{"formula": "electron-induced heterolytic cleavage LaHCl₂ → LaCl₂⁺ + H⁻ in the gas phase", "xc": "r2SCAN-D4//ωB97X-D3(BJ)", "remark": "not checked against measurements", "minimum energy thermochemically required for the reaction at 0 K [eV]": 8.05}
{"formula": "electron-induced heterolytic cleavage AuCl(C₂H₄) → Au(C₂H₄)⁺ + Cl⁻ in the gas phase", "xc": "PBE0-D3(BJ)//ωB97X-D3(BJ)", "remark": "not checked against measurements", "minimum energy thermochemically required for the reaction at 0 K [eV]": 7.75}